Calculated properties

Si(100)-(2×1) surface made up of H–Si–Si–OH dimers with all OH groups on one side of the row, band of the symmetric Si-O stretch of O bonded to two Si (mixed with the symmetric Si-C stretch of CH3 bonded to Si; one mode per cell) at the reacting site after the step O-H* + SiMe3(NMe2) → O-SiMe3* + HNMe2, cell covering 1.2 square nanometres; GGA-PBEsol (remark: the product may have lower forms); harmonic wavenumber: 537 cm-1
amorphous SrTiO3, reaction Sr-O + NH3 → Sr-NH2 + H-O of one molecule with one Sr-O bond, at one 2.5 Å bond picked as typical, with the attacked Sr bonded to 8 O, and the leaving O to 1 Ti and 4 Sr at angles of 87°, 95°, 104° and 105° to the bond; r2SCAN on r2SCAN+rVV10 geometries (remark: barely checked against measurements; a learned potential made the glass; other bonds change too; probably about 0.2 eV too low, to judge by coupled cluster on molecules; the search is unsure in glasses with a metal; includes the molecule's move from another atom, where it may react more easily; the attacked bond doesn't fully break); activation barrier (from the molecule's lowest state beside the bond): 1.39 eV